Simulation summary

Within rev-vdW-DF2, an ordered monolayer of the thiol C6H5F9S (R-SH → RS* + ½ H2, R = 1H,1H,2H,2H-perfluorohexyl) on bare W(110) (2.83 molecules per nm², 1 per cell) (remark: this kind of calculation missed its lab check) is found to have a monolayer thickness (from the uncoated surface's top atom to the molecules', not counting H) of 8.5 Å.
Within rev-vdW-DF2, an ordered monolayer of the alcohol C12H26O (R-OH → RO* + H*, R = dodecyl, H* on a surface anion) on pristine α-Al₂O₃(0001) (2.56 molecules per nm², 1 per cell) (remark: this kind of calculation missed its lab check) is found to have a monolayer thickness (from the uncoated surface's top atom to the molecules', not counting H) of 8.7 Å.
An ordered monolayer of the thiol C11H22S (R-SH → RS* + H*, R = undec-10-enyl, H* on a surface anion) on bare anatase TiO₂(101) slab (3.45 molecules per nm², 2 per cell) was studied in rev-vdW-DF2 (remark: this kind of calculation missed its lab check; protons moved, so the layer isn't quite the equation's product), where its monolayer thickness (from the uncoated surface's top atom to the molecules', not counting H) equals 10.2 Å.
Within rev-vdW-DF2, an ordered monolayer of the carboxylic acid C13H23F3O2 (R-COOH → RCOO* + ½ H2, R = 12,12,12-trifluorododecyl) on unmodified copper (111) (3.04 molecules per nm², 1 per cell) (remark: this kind of calculation missed its lab check) is found to have a monolayer thickness (from the uncoated surface's top atom to the molecules', not counting H) of 12.1 Å.
An ordered monolayer of the phosphonic acid C11H25O3P (R-PO(OH)2 → RPO3H* + ½ H2, R = undecyl) on unfunctionalized TiN(100) (3.2 molecules per nm², 2 per cell) was studied in rev-vdW-DF2 (remark: this kind of calculation missed its lab check), where its monolayer thickness (from the uncoated surface's top atom to the molecules', not counting H) equals 11.3 Å.
Within rev-vdW-DF2, an ordered monolayer of the carboxylic acid C7H6O2 (R-COOH → RCOO* + H*, R = phenyl, H* on a surface anion) on unmodified HfO₂(001) in the monoclinic phase (3.79 molecules per nm², 2 per cell) (remark: this kind of calculation missed its lab check; includes a rearrangement of the surface) is found to have a monolayer thickness (from the uncoated surface's top atom to the molecules', not counting H) of 4.9 Å.
Within rev-vdW-DF2, an ordered monolayer of the amine C12H27N (R-NH2 → RNH2*, R = dodecyl) on bare Cu2O(111) (3.23 molecules per nm², 1 per cell) (remark: this kind of calculation missed its lab check; a non-stoichiometric surface may be more stable; includes a rearrangement of the surface) is found to have a monolayer thickness (from the uncoated surface's top atom to the molecules', not counting H) of 10.4 Å.
An ordered monolayer of the amine C6H7N (R-NH2 → RNH2*, R = phenyl) on unmodified molybdenum (110) (3.58 molecules per nm², 1 per cell) was studied in rev-vdW-DF2 (remark: this kind of calculation missed its lab check), where its monolayer thickness (from the uncoated surface's top atom to the molecules', not counting H) equals 4.1 Å.
An ordered monolayer of the amine C18H39N (R-NH2 → RNH2*, R = octadecyl) on unmodified cobalt (0001) (3.81 molecules per nm², 1 per cell) was studied in rev-vdW-DF2 (remark: this kind of calculation missed its lab check), where its monolayer thickness (from the uncoated surface's top atom to the molecules', not counting H) equals 16.2 Å.
An ordered monolayer of the phosphonic acid C12H11O3P (R-PO(OH)2 → RPO3H* + H*, R = biphenyl-4-yl, H* on a surface anion) on bare monoclinic WO3(001) (3.69 molecules per nm², 2 per cell) was studied in rev-vdW-DF2 (remark: this kind of calculation missed its lab check; protons moved, so the layer isn't quite the equation's product), where its monolayer thickness (from the uncoated surface's top atom to the molecules', not counting H) equals 8.7 Å.